Simulation summary

Formula  Case  Functional  Result
intermediate in the gas-phase ligand metathesis TaCl5 + Al(C2H5)3 → Ta(C2H5)Cl4 + Al(C2H5)2Cl  spin multiplicity 1, containing both the breaking and the forming bonds  ωB97X-D3(BJ)  distance between the Ta and Cl atoms whose bond is broken in the reaction 2.52 angstrom; MBO of the Ta–Cl bond that breaks in the reaction 0.61; distance between the Al and C atoms whose bond is broken in the reaction 2.14 angstrom; MBO of the Al–C bond that breaks in the reaction 0.49; tantalum–carbon distance for the bond that the reaction forms 2.38 angstrom; Mayer bond order of the new Ta–C bond made by the reaction 0.63
gaseous TaCl3I⁻  triplet, anion of: trichloroiodotantalum  ωB97X-D3(BJ)  distance from the tantalum centre to a ligand chlorine atom 2.365 angstrom; Ta-I internuclear distance 2.694 angstrom; θ_min(Cl–Ta–Cl) 110 °; maximum Cl–Ta–Cl valence angle 111 °; smallest ∠(Cl–Ta–I) 107 °; largest chlorine–tantalum–iodine bond angle 109 °
the product complex of the gas-phase ligand exchange TaCl5 + AlI3 → TaCl4I + AlClI2  singlet  ωB97X-D3(BJ)  distance between the Ta and Cl atoms whose bond is broken in the reaction 2.57 angstrom; MBO of the Ta–Cl bond that breaks in the reaction 0.54; distance between the Al and I atoms whose bond is broken in the reaction 4.06 angstrom; MBO of the Al–I bond that breaks in the reaction 0.00; tantalum–iodine distance for the bond that the reaction forms 2.64 angstrom; Mayer bond order of the new Ta–I bond made by the reaction 1.34
gas-phase ligand-exchange reaction TaF5 + SiH2Cl2 → TaClF4 + SiH2ClF  -  ωB97X-D3(BJ)  newly formed Ta–Cl bond distance in product 1 2.27 angstrom; Mayer's bond order for the new tantalum-chlorine bond in the first-listed product 1.19; Hirshfeld partial charge on the Ta atom of the first product 0.93 e; newly formed Si–F bond distance in product 2 1.59 angstrom; Mayer bond order of the second product's new silicon–fluorine bond 1.11; Hirshfeld partial charge q(Si) in the second product 0.44 e
gas-phase Ta(CH3)3Cl2 + SiH3 → Ta(CH3)3Cl + SiH3Cl abstraction transition state  via the spin-doublet route  ωB97X-D3(BJ)  length of the Ta-Cl bond being cleaved 2.66 angstrom; order of the breaking tantalum-chlorine bond from Mayer analysis 0.33; forming Si–Cl bond length 2.11 angstrom; Si–Cl Mayer bond order (forming bond) 0.94